Computed values

Co-Ni-Pt-Al compound Co2Ni3Pt3Al4 in Pc, (2+2) SL by DFT-PBEsol → average distance from Ni to its 12 nearest neighbors 2.608 Å, average distance from Pt to its 12 nearest neighbors 2.648 Å